- BaAuS6 in P-1: r2SCAN+rVV10 electrons per atom (filled shells, Ba 5p) 6.0, band centre from the valence band top (filled shells, Ba 5p) -12.97 eV, electrons per atom (filled shells, Au 5d) 9.3, band centre from the valence band top (filled shells, Au 5d) -5.24 eV, electrons per atom (filled shells, S 3p) 4.4, band centre from the valence band top (filled shells, S 3p) -3.85 eV
- Ca2MgAu3 in P-3m1: DFT-r2SCAN electrons per atom (filled shells, Au 5d) 9.8, band centre from the Fermi level (filled shells, Au 5d) -4.74 eV
- CsRh2As2 in I4/mmm: DFT-r2SCAN electrons per atom (filled shells, Cs 5p) 5.9, band centre from the Fermi level (filled shells, Cs 5p) -10.09 eV, electrons per atom (filled shells, Rh 4d) 8.2, band centre from the Fermi level (filled shells, Rh 4d) -3.46 eV, electrons per atom (filled shells, As 4s) 1.7, band centre from the Fermi level (filled shells, As 4s) -11.94 eV
- LaCu3Ni4O12 in Im-3: r2SCAN+U electrons per atom (filled shells, La 5d) 1.1, band centre from the Fermi level (filled shells, La 5d) -3.56 eV, electrons per atom (filled shells, La 4f) 0.2, band centre from the Fermi level (filled shells, La 4f) -2.32 eV, electrons per atom (filled shells, Cu 3d) 9.1, band centre from the Fermi level (filled shells, Cu 3d) -4.16 eV